DFT results

[DFT (r2SCAN)] TaIrSi in F-43m, cubic, -0.75% (001) biaxial strain: energy relative to the unstrained cell = 1.842 meV/atom, mean in-plane stress, positive in tension = -2.251 GPa
[rVV10] 4H-gallium selenide, -2% axial strain in the [1-100] direction: energy relative to the unstrained cell = 2.569 meV/atom, uniaxial stress, positive in tension = -1.614 GPa
[DFT (r2SCAN)] Ag2CdZrS4 in I-42m, -1.5% biaxial strain in the (100) plane, other dimensions held: energy relative to the unstrained cell = 4.262 meV/atom, mean in-plane stress, positive in tension = -1.911 GPa
[SevenNet-0 (machine-learned potential)] hexagonal WC in P-6m2, +2.4% uniaxial strain along [0001], other dimensions held: energy relative to the unstrained cell = 15.08 meV/atom, uniaxial stress, positive in tension = 18.89 GPa
[PET-OMAD-S (machine-learned potential)] AlB3N4 in P-43m, cubic, +3% axial strain in the [111] direction: energy relative to the unstrained cell = 11.59 meV/atom, uniaxial stress, positive in tension = 17.53 GPa
[r2SCAN+SOC] CdSnS2 in C2/m, +2.4% biaxial strain in the (001) plane: energy relative to the unstrained cell = 8.825 meV/atom, mean in-plane stress, positive in tension = 2.539 GPa
[EAM (force field)] purple plague (AuAl2) in Fm-3m, cubic, +2.4% (001) biaxial strain, out-of-plane dimension fixed: energy relative to the unstrained cell = 8.107 meV/atom, mean in-plane stress, positive in tension = 2.623 GPa
[DFT (PBEsol)] ordered Sc0.5Al0.5N in P-4m2, tetragonal, +2% (110) biaxial strain: energy relative to the unstrained cell = 4.098 meV/atom, mean in-plane stress, positive in tension = 2.590 GPa
[DFT (r2SCAN)] B2NP in Pmc21, orthorhombic, -3.6% (100) biaxial strain, out-of-plane dimension fixed: energy relative to the unstrained cell = 51.63 meV/atom, mean in-plane stress, positive in tension = -28.05 GPa
[SOGGA] ordered Mg0.5Zn0.5BeS2 in P-42m, tetragonal, +1% (001) biaxial strain: energy relative to the unstrained cell = 1.035 meV/atom, mean in-plane stress, positive in tension = 1.026 GPa
[modified Tersoff (force field)] hexagonal diamond silicon in P63/mmc, hexagonal, +1.5% shear deformation between [1-100] and [0001]: energy relative to the unstrained cell = 0.832 meV/atom, shear stress = 0.887 GPa
[DFT (r2SCAN)] ordered Mg0.5Zn0.5Te in R3m, rhombohedral, -0.75% (0001) biaxial strain: energy relative to the unstrained cell = 0.929 meV/atom, mean in-plane stress, positive in tension = -0.624 GPa
[PET-OMat-S (machine-learned potential)] ordered Cd0.75Zn0.25Se in Amm2, orthorhombic, +3.6% shear deformation between [010] and [100]: energy relative to the unstrained cell = 1.245 meV/atom, shear stress = 0.387 GPa
[PET-MAD-S 1.6 (machine-learned potential)] Zr3GeO8 in I-42m, tetragonal, +2% (110) biaxial strain, out-of-plane dimension fixed: energy relative to the unstrained cell = 12.71 meV/atom, mean in-plane stress, positive in tension = 8.641 GPa
[DFT (PBEsol)] MgLa2GeO6 in R-3, rhombohedral, +3% axial strain in the [11-20] direction: energy relative to the unstrained cell = 7.275 meV/atom, uniaxial stress, positive in tension = 6.729 GPa
[MACE-MPA-0 (machine-learned potential)] KGeO6I in P312, trigonal, +2.4% axial strain in the [1-100] direction: energy relative to the unstrained cell = 3.598 meV/atom, uniaxial stress, positive in tension = 3.057 GPa
[PET-OMat-S (machine-learned potential)] Sc2Co3Ga in R-3m, rhombohedral, -1% axial strain in the [1-100] direction: energy relative to the unstrained cell = 0.631 meV/atom, uniaxial stress, positive in tension = -1.379 GPa
[r2SCAN+D3(BJ)] BSi2As in I-42d, tetragonal, -0.75% (001) biaxial strain: energy relative to the unstrained cell = 1.372 meV/atom, mean in-plane stress, positive in tension = -1.848 GPa
[DFT (LDA)] rhombohedral germanium telluride, -2.4% (10-10) biaxial strain: energy relative to the unstrained cell = 5.591 meV/atom, mean in-plane stress, positive in tension = -1.933 GPa
[rVV10] ordered AlSCl0.5Br0.5 in Cm, monoclinic, -1.2% (010) biaxial strain: energy relative to the unstrained cell = 1.016 meV/atom, mean in-plane stress, positive in tension = -0.472 GPa
[vdW-DF] hafnium molybdate (HfMo2O8) in P-3m1, trigonal, -2.4% (0001) biaxial strain: energy relative to the unstrained cell = 6.771 meV/atom, mean in-plane stress, positive in tension = -2.778 GPa
[PET-MAD-S 1.6 (machine-learned potential)] rock-salt InAs in Fm-3m, -4.5% uniaxial strain along [110]: energy relative to the unstrained cell = 10.64 meV/atom, uniaxial stress, positive in tension = -3.499 GPa
[DFT (PBEsol)] Y2CN2O2 in P63/mmc, hexagonal, +1.5% axial strain in the [0001] direction: energy relative to the unstrained cell = 1.802 meV/atom, uniaxial stress, positive in tension = 2.826 GPa
[vdW-DF3-opt1] wurtzite BeTe in P63mc, +0.75% biaxial strain in the (11-20) plane: energy relative to the unstrained cell = 0.903 meV/atom, mean in-plane stress, positive in tension = 1.016 GPa